TiAl2Br8 (C2/c, No. 15); DFT (r2SCAN); largest local spin magnetic moment μ_spin: 1.690 μ_B